Calculated properties

With r²SCAN, we obtain for Pb on Al's site in α-AlF3 (space group R-3c) a shortest Pb–F bond length, q = +1 of 2.03 Å, a Pb dopant offset from the lattice site at q = +1 of 0.00 Å, a shortest Pb–F bond length, q = 0 of 2.17 Å, a Pb dopant offset from the lattice site at q = 0 of 0.00 Å, a shortest Pb–F bond length, q = -1 of 2.29 Å and a Pb dopant offset from the lattice site at q = -1 of 0.37 Å.